When MgPd3Te6 (P-31m, trigonal) is calculated with DFT-PBEsol, the magnetic moment per atom is 0.00 μB/atom.
When Bi2TeO6 (Cmce, orthorhombic) is calculated with DFT-r2SCAN, the magnetic moment per atom is 0.00 μB/atom.
We ran DFT-HSE06 on ZnGeMoO6 (P42nm) and found that its magnetic moment per atom is 0.00 μB/atom.
We ran DFT-r2SCAN on Ho3Rh2Si3 (Cmcm, orthorhombic) (remark: 4f moments left out) and found that its magnetic moment per atom is 0.00 μB/atom.
We ran r²SCAN+U on Ca2VWO6 (P21/c, monoclinic) and found that its magnetic moment per atom is 0.00 μB/atom.
When Cd16Zn16OTe31 (Cmm2, orthorhombic) is calculated with DFT-r2SCAN, the magnetic moment per atom is 0.00 μB/atom.
When BeZnSi2P4 (Pc) is calculated with DFT-HSE06, the magnetic moment per atom is 0.00 μB/atom.
When ZnGa2GeAs4 (P-42c, tetragonal) is calculated with r²SCAN+rVV10, the magnetic moment per atom is 0.00 μB/atom.
When CsCuUTeS2 (Cmcm, orthorhombic) is calculated with r²SCAN+rVV10 (remark: the magnetic order is undecided), the magnetic moment per atom is 0.33 μB/atom.
When Li2Tl2GeS4 (C222, orthorhombic) is calculated with DFT-r2SCAN, the magnetic moment per atom is 0.00 μB/atom.
We ran DFT-r2SCAN on Gd2Cr3O12 (Pba2, orthorhombic) (remark: the magnetic order is undecided) and found that its magnetic moment per atom is 0.00 μB/atom.
We ran DFT-r2SCAN on In2WO4 (Fd-3m, cubic) and found that its magnetic moment per atom is 0.00 μB/atom.
We ran r²SCAN+rVV10 on Ca8Sb2Te5 (Cmcm, orthorhombic) and found that its magnetic moment per atom is 0.00 μB/atom.
When Ca4NbO4 (I4/mmm, tetragonal) is calculated with DFT-r2SCAN, the magnetic moment per atom is 0.00 μB/atom.
We ran DFT-HSE06 on CuGa3P2Se2 (P-4m2) and found that its magnetic moment per atom is 0.00 μB/atom.
When Zn3Be8SiTe12 (P1) is calculated with r²SCANh, the magnetic moment per atom is 0.00 μB/atom.